First-principles data

We ran HSE06 on a (100)-oriented Ba2YInS5 surface (space group Cmc21) (outermost layer Ba2YInS5, subsurface Ba2YInS5, from the bulk band edges) and found that its electron affinity χ is 2.9 eV.
When substitutional F on the O site in SrSeO3 (space group P21/c) (at (0.1, 0.66, 0.6) on a 4e lattice site) is calculated with r2SCAN+rVV10 with HSE06 band edges, the unpaired-spin count for q = +1 is 0.00, the unpaired-spin count for q = 0 is 1 and the unpaired-spin count for q = -1 is 0.00.
We ran r2SCAN on Cl_i diffusion in wurtzite BeO (charge state +1) (remark: this method missed its lab check) and found that its ΔE_m for migration in the (0 0 1) plane is 1.94 eV.
We ran r2SCAN+rVV10 with HSE06 band edges on a missing In atom in In2Se2S (space group I41md) (optimal growth conditions for forming the defect) (remark: further charges may be stable) and found that its defect formation energy at the valence band maximum (q = +1) is 0.47 eV, its defect formation energy at the valence band maximum (q = 0) is 1.62 eV, its defect formation energy at the valence band maximum (q = -1) is 2.74 eV, its defect formation energy at the valence band maximum (q = -2) is 4.50 eV and its defect formation energy at the valence band maximum (q = -3) is 6.31 eV.
When Sn on P's site in zinc-blende InP (space group F-43m) is calculated with r2SCAN+rVV10 with HSE06 band edges, the E_ZPL (electron capture, initial charge 0) is 0.73 eV, the Franck-Condon shift d_FC for capture of an electron by a center of charge 0 is 0.23 eV, the ⟨ħω⟩ (e⁻ capture, initial q = 0) is 24 meV, the lower bound on the Huang–Rhys factor S for electron capture in charge state 0 is 9.9, the classical ΔE_b for nonradiative electron capture at charge 0 is 0.27 eV and the PL band maximum ħω_max for radiative capture of a CBM electron in charge state 0 is 0.50 eV.
When a (101)-oriented TbCo2Si2 surface (space group I4/mmm) (outermost layer half a plane of Tb, subsurface Co) is calculated with r2SCAN, the mean tensile surface stress (τ_11 + τ_22)/2 is 0.6 N/m.
When a chemically disordered alloy of AgIn0.625Ga0.375Se2 (space group I-42d) is calculated with r2SCAN+rVV10, the heat of formation is -0.5 eV per atom.
When substitutional Si on the vanadium site in Mg2VN3 (space group Cmc21) is calculated with r2SCAN with HSE06 band edges (remark: further charges may be stable), the full width at half maximum of the emission band at room temperature for electron capture at charge 0 is 0.50 eV.
When a (0001)-oriented LaY2Cu2Al7 surface (space group R-3m) (outermost layer half a plane of Al, subsurface Y) is calculated with r2SCAN, the vacuum work function is 3.2 eV.
We ran r2SCAN on a neutral missing Ag atom in AgPS3 (space group C2/m) (Ag-rich limit) and found that its E_f is 0.9 eV.
We ran r2SCAN with HSE06 band edges on substitutional Fe on the Al site in Al2CS (space group P-4m2) (optimal growth conditions for forming the defect) and found that its defect formation energy at mid-gap is 2.01 eV.
When LaIr3B2 (space group P6/mmm) is calculated with r2SCAN, the heat of formation is -0.7 eV per atom.